Calculated properties

Fe8Co2Si (space group C2/m) by HSE06 => magnetic moment 2.41 μB/atom
ScRuCo$_2$C (space group P4/mmm, tetragonal) by LAK => magnetic moment 0.41 μB/atom